Simulation summary

Compound & Space group & System & experiment & Theory & Remark & Surface energy per unit area [J m-2] \\
\hline
(110)-oriented full-Heusler Co$_{2}$ZrGa surface & Fm$\bar{3}$m & 4.2 Å thick layer & - & CHGNet 0.3.0 (machine-learned potential) & - & 1.12 \\
(010)-oriented Ca$_{3}$Au surface & Pnma & 14.6 Å thick layer & - & SevenNet-l3i5 (machine-learned potential) & - & 0.26 \\
(0001)-oriented NaMo$_{3}$S$_{3}$ surface & P6$_{3}$/m & 8.9 Å thick layer & - & SevenNet-0+D3(BJ) (machine-learned potential) & - & 1.18 \\
(0001)-oriented Ti$_{2}$O$_{3}$ surface & R$\bar{3}$c & 11.5 Å thick layer & - & PBEsol+D3(BJ) & - & 2.44 \\
(11$\bar{2}$0)-oriented SnCd$_{2}$Se$_{2}$Te surface & P$\bar{3}$m1 & 6.3 Å thick layer & - & PBE+D3 & doubtful: it includes the strain energy of another functional's geometry & 0.76 \\
(0001)-oriented rhombohedral Bi surface & - & 7.7 Å thick layer & Bi (phase not stated): mean surface energy = 0.5 J/m² (513 K) & PET-MAD-S 1.6 (machine-learned potential) & - & 0.16 \\
Ti2HfCN2 & I4/mmm & (110) surface, 8.8 Å film & - & PBEsol & - & 1.40 \\
(11$\bar{2}$0)-oriented LuF$_{3}$ surface & P$\bar{3}$m1 & 7.7 Å thick layer & - & PBEsol & doubtful: it includes the strain energy of another functional's geometry & 0.47 \\